DFT results

| crystal | space group | theory | calculated lowest direct band-gap energy E<sub>dir</sub> [eV] |
|---|---|---|---|
| RbFr<sub>2</sub>H<sub>3</sub> | I4/mmm | r²SCAN | 2.534 |